A defect pair of Ti incorporated on the Si sublattice and Mg incorporated on the Si sublattice in beta-trisilicon tetranitride (ground-state structure at each charge state q) was studied in hybrid DFT (HSE06) (remark: not checked against measurements), where its lowest principal value of the elastic dipole (positive if it expands the crystal) (charge -2, Fermi level at the valence band top) equals 20.8 eV, its middle principal value of the elastic dipole (positive if it expands the crystal) (charge -2, Fermi level at the valence band top) equals 24.9 eV and its highest principal value of the elastic dipole (positive if it expands the crystal) (charge -2, Fermi level at the valence band top) equals 36.3 eV. An interstitial Ta atom in rutile germanium oxide [#136] (minimum-energy geometry along the jump path) was studied in DFT (PBEsol) (remark: a rival form or path lies close; not checked against measurements), where its lowest principal value of the elastic dipole (positive if it expands the crystal) (charge +3, Fermi level at the valence band top) equals 37.9 eV, its middle principal value of the elastic dipole (positive if it expands the crystal) (charge +3, Fermi level at the valence band top) equals 49.2 eV and its highest principal value of the elastic dipole (positive if it expands the crystal) (charge +3, Fermi level at the valence band top) equals 52.4 eV. A defect pair of a Ta vacancy and Co incorporated on the Ta sublattice in theta-tantalum(III) nitride (minimum-energy geometry along the jump path) was studied in RPBE (remark: a rival form or path lies close; not checked against measurements), where its lowest principal value of the elastic dipole (positive if it expands the crystal) equals -30.0 eV, its middle principal value of the elastic dipole (positive if it expands the crystal) equals -6.6 eV and its highest principal value of the elastic dipole (positive if it expands the crystal) equals -4.1 eV. Within DD-r2SCAN, Au on Si's site next to interstitial vanadium (V, which isn't a vacancy) in diamond cubic Si [Fd-3m] (in its lowest form at each charge) (remark: the spin is unsure) is found to have a lowest principal value of the elastic dipole (positive if it expands the crystal) (charge +1, Fermi level at the valence band top) of 3.5 eV, a middle principal value of the elastic dipole (positive if it expands the crystal) (charge +1, Fermi level at the valence band top) of 3.5 eV and a highest principal value of the elastic dipole (positive if it expands the crystal) (charge +1, Fermi level at the valence band top) of 11.8 eV. A defect pair of a N vacancy and S incorporated on the N sublattice in wurtzite aluminium nitride [#186] (ground-state structure at each charge state q) was studied in DD-r2SCAN (remark: not checked against measurements), where its lowest principal value of the elastic dipole (positive if it expands the crystal) (charge 0) equals 12.9 eV, its middle principal value of the elastic dipole (positive if it expands the crystal) (charge 0) equals 13.7 eV and its highest principal value of the elastic dipole (positive if it expands the crystal) (charge 0) equals 27.6 eV. Within DFT (r2SCAN), Si on La's site next to Sr on La's site in hexagonal La2O3 [P-3m1] (in its lowest form at each charge) (remark: not checked against measurements) is found to have a lowest principal value of the elastic dipole (positive if it expands the crystal) (charge 0) of -11.5 eV, a middle principal value of the elastic dipole (positive if it expands the crystal) (charge 0) of -10.3 eV and a highest principal value of the elastic dipole (positive if it expands the crystal) (charge 0) of 2.6 eV. Within DFT (r2SCAN), Mg on Ga's site next to N on P's site in zinc-blende GaP [F-43m] (in its lowest form at each charge) (remark: not checked against measurements) is found to have a lowest principal value of the elastic dipole (positive if it expands the crystal) (charge -1, Fermi level at the valence band top) of -9.6 eV, a middle principal value of the elastic dipole (positive if it expands the crystal) (charge -1, Fermi level at the valence band top) of -9.6 eV and a highest principal value of the elastic dipole (positive if it expands the crystal) (charge -1, Fermi level at the valence band top) of -6.9 eV. Within hybrid DFT (HSE06), Pd incorporated on the Sn sublattice in rutile tin(IV) oxide (ground-state structure at each charge state q) (remark: the supercell may bias an open shell's anisotropy; not checked against measurements) is found to have a lowest principal value of the elastic dipole (positive if it expands the crystal) (charge +1, Fermi level at the valence band top) of -7.6 eV, a middle principal value of the elastic dipole (positive if it expands the crystal) (charge +1, Fermi level at the valence band top) of -4.8 eV and a highest principal value of the elastic dipole (positive if it expands the crystal) (charge +1, Fermi level at the valence band top) of -2.5 eV.